DFT results

| formula | system | functional | remark | result |
|---|---|---|---|---|
| gas-phase reaction SiH3OH → SiHOH + H2 | - | PBE0-D3(BJ) | the same calculation in ωB97M-V missed its lab check on main-group barriers | enthalpy barrier at 298 K for one step 254.7 kJ/mol; single-step activation entropy at 298 K and 1 bar 3 J/(mol K) |
| gas-phase addition of H₂O to rhodium mono(acetylacetonate) affording RhH(acac)(OH) | acac: acetylacetonate | r2SCAN-D4//ωB97X-D3(BJ) | the same calculation in ωB97M-V missed its lab check on activation energies; a ground state's spin is unsure | enthalpic barrier at 298 K from infinitely separated reactants along the triplet reaction path 16.4 kJ/mol |
| the gas-phase reaction PH2(iPr) → PH3 + propene | - | PBE0-D3(BJ) | not checked against measurements | one-step enthalpic barrier at 298 K 271.3 kJ/mol; single-step entropy of activation, ΔS‡, at 298 K and 1 bar 3 J/(mol K) |
| gas-phase reaction RuCp2 + SiCl(OSiH3)3 → RuCpCl + Si(OSiH3)3(cyclo[CHCHCHCHCH]) | second reactant: a molecular model of a chloride; surface modeled: silica | ωB97M-V//ωB97X-D3(BJ) | not checked against measurements; the saddle lies below the separated products | activation enthalpy at 298 K relative to the separated reactants on the singlet surface 215.9 kJ/mol |
| gas-phase reaction WF6 + Si(OH)2(OSiH3)2 → W(OSi(OH)(OSiH3)2)F5 + HF | second reactant: a molecular model of a geminal silanol; surface modeled: silica | PW6B95-D3(BJ)//ωB97X-D3(BJ) | not checked against measurements | activation enthalpy at 298 K relative to the separated reactants on the singlet surface 49.5 kJ/mol |
| the gas-phase oxidative addition RhCl(CO)2 + CH3OH → RhH(CH3O)Cl(CO)2 | - | PBE0-D3(BJ)//ωB97X-D3(BJ) | the same calculation in ωB97M-V missed its lab check on activation energies | activation enthalpy at 298 K relative to the separated reactants on the singlet surface 73.4 kJ/mol |
| gas-phase reaction Ti(NEt2)4 + H2S → Ti(NEt2)3(SH) + HNEt2 | - | r2SCAN-D4//PBE0-D3(BJ) | not checked against measurements; the barrier from the reactants' complex may be much higher | enthalpy of activation at 298 K (one step, relative to separated reactants) -12.0 kJ/mol |
| gas-phase reaction Zn(C2H5)(acac) → Zn(C2H5)(CH3) + CH3C(O)CHCO | acac: acetylacetonate | ωB97M-V//PBE0-D3(BJ) | this method missed its lab check on main-group barriers; a bond opens before this saddle, over an unknown barrier | enthalpy barrier at 298 K for one step 245.0 kJ/mol |
| gas-phase reaction GeH3Et → GeH2 + C2H6 | - | ωB97M(2)//PBE0-D3(BJ) | the same calculation in ωB97M-V missed its lab check | one-step enthalpic barrier at 298 K 252.9 kJ/mol |
| gas-phase reaction Ti(tBu)Cl3 → TiHCl3 + Me2C=CH2 | - | r2SCAN-D4//PBE0-D3(BJ) | not checked against measurements; the saddle lies below the separated products | one-step enthalpic barrier at 298 K 134.9 kJ/mol |
| gas-phase reaction Ga(nPr)Cl2 → GaHCl2 + propene | - | ωB97M(2)//PBE0-D3(BJ) | the same calculation in ωB97M-V missed its lab check | one-step enthalpic barrier at 298 K 178.9 kJ/mol |
| gas-phase reaction GaMe2(OiPr) + H2O → GaMe(OH)(OiPr) + CH4 | - | PBE0-D3(BJ) | not checked against measurements; the barrier from the reactants' complex may be much higher | enthalpy of activation at 298 K (one step, relative to separated reactants) 54.5 kJ/mol; ΔS^‡ of the elementary step at 298 K and 1 bar, vs. separated reactants -157 J/(mol K) |
| the gas-phase reaction SiH3(OPh) → SiH2 + phenol | - | PBE0-D3(BJ) | not checked against measurements | one-step enthalpic barrier at 298 K 312.7 kJ/mol; single-step entropy of activation, ΔS‡, at 298 K and 1 bar 9 J/(mol K) |
| gas-phase reaction SnCl3(NEt2) → SnCl3(NHEt) + C2H4 | - | ωB97M(2)//PBE0-D3(BJ) | not checked against measurements | one-step enthalpic barrier at 298 K 282.9 kJ/mol |
| gas-phase reaction Ru(EtCp)(dmpd) + HF → Ru(EtCp)F + Hdmpd | dmpd: 2,4-dimethylpentadienyl | CCSD(T)//PBE0-D3(BJ) | not checked against measurements; the saddle lies below the separated products; the barrier from the reactants' complex may be much higher | enthalpy of activation at 298 K (one step, relative to separated reactants) 90.1 kJ/mol |
| the gas-phase reaction SeH(NEt2) → SeH(NHEt) + C2H4 | - | r2SCAN-D4//PBE0-D3(BJ) | not checked against measurements | one-step enthalpic barrier at 298 K 245.9 kJ/mol |